Q: What does PBEsol give for a P-for-C substitution (P_{C}) (site 1 of 4) in ordered Ge1.75Si1.25C [No. 1] (1 in 8)?
A: The energy of substitution is -1.08 eV.